* Hf2FeIn (P4/mmm), (110) surface, 6.4 Å film: PBEsol work function Φ 4.14 eV